First-principles data

| Compound | Space group | Case | Method | Remark | Electron affinity (EA) [eV] |
|---|---|---|---|---|---|
| Ca₂Ru₃O₈ (110) surface | C2/m | top layer O, then O and Ca, from the bulk band edges | HSE06 | - | 3.67 |
| Ba₃Ti₄O₉ (100) surface | C2 | top layer BaO, then O, from the bulk band edges | r²SCAN+U | The ionisation energy lies outside the usual range, so it may be wrong | 0.57 |
| NaSr₃SbO₆ (101̄1) surface | R3̄c | top layer half a layer of NaSr, then O, from the bulk band edges | r2SCAN | - | 0.76 |
| SiSe₂ (silicon(IV) selenide) | P2₁/c | (110) face, top layer Se, then Se and SiSe₂, from the bulk band edges | HSE06 | - | 3.51 |
| Cs2CrH4F10 | P21/c | (011) surface, ending in HF (out of CsH2F) over HF2, CsH (out of CsH2F) and F, from the bulk band edges | HSE06 | - | 6.18 |
| Sr₅Sb₃F (112) surface | I4/mcm | top layer 2 Sr, then Sr, from the bulk band edges | r²SCAN+rVV10 | - | 1.59 |
| BaFe2(PO4)2 | P1 | (001) surface, ending in Fe over O, from the bulk band edges | r²SCAN+U | - | 2.27 |
| C₆H₈Cl₂O₄Pb₂ (001) surface | P2₁/c | top layer Cl (out of HOCl), then PbH (out of PbHCO), half a layer of H, HCl (out of HOCl), O (out of HOCl), half a layer of H, CO (out of PbHCO), C, C, C, C, PbHCO, 2 H, HOCl, HO (out of HOCl) and 2 H, from the bulk band edges | r²SCAN+rVV10 | - | 3.20 |
| Ba₃V₂Se₈ (0001) surface | R3̄m | top layer Ba, then 3 Se, from the bulk band edges | r²SCAN+rVV10 | - | 3.05 |
| Cd3Zn2TeSe4 | Imm2 | (010) surface, ending in CdSe over Zn, from the bulk band edges | HSE06 | - | 4.32 |
| C₂₆H₂₀N₄O₁₈Tb₂ (11̄0) surface | P1̄ | top layer H (out of C₂H₂O), then H, O (out of CO), H (out of CH), H (out of HO), O (out of HO), C (out of CH), C (out of CO), O, C₂HO (out of C₂H₂O) and C, from the bulk band edges | HSE06 | 4f levels left out | 3.01 |
| LaMoO4F | C2/m | (110) surface, ending in half a plane of O over half a plane of O and Mo, from the bulk band edges | HSE06 | - | 4.14 |
| Y2S3 | Pnma | (100) surface, ending in S over Y and S, from the bulk band edges | HSE06 | - | 4.62 |
| delta1-lithium zinc orthophosphate (010) surface | - | top layer O, then LiZnPO₂, from the bulk band edges | HSE06 | - | 2.46 |
| GaAl₂P₃ (010) surface | Cc | top layer GaAlP₂, then Al₂P₂, from the bulk band edges | r2SCAN | - | 3.88 |
| SrMgB₂O₅ (100) surface | P2₁/c | top layer O, then O and SrB, from the bulk band edges | r2SCAN | - | 0.85 |
| CaLaCuSe2S | Cmcm | (001) surface, ending in half a plane of CaCuS over Se, from the bulk band edges | r2SCAN | - | 3.95 |
| Mg₅SeS₄ (112) surface | I4/mmm | top layer MgSe, then MgS, from the bulk band edges | HSE06 | - | 2.39 |
| Zn2SiO4 | R-3 | (21-31) surface, ending in Zn over Zn and 3 O, from the bulk band edges | HSE06 | - | 3.63 |
| InGeSe₃ (0001) surface | P3̄1m | top layer 3 Se, then Ge, from the bulk band edges | r²SCAN+rVV10 | - | 4.98 |
| BaMgCoF₆ (111) surface | C2/c | top layer F, then Co and F, from the bulk band edges | r²SCAN+U | - | 2.44 |
| RbVO₃ (rubidium metavanadate) | Pbcm | (100) face, top layer Rb, then O, from the bulk band edges | r2SCAN | - | 1.92 |
| zircon lutetium vanadate (110) surface | - | top layer 2 O, then LuV, from the bulk band edges | r2SCAN | - | 5.00 |
| Na5H29I2O24 | P-1 | (101) surface, ending in 3 H over H, from the bulk band edges | r²SCAN+rVV10 | - | 3.56 |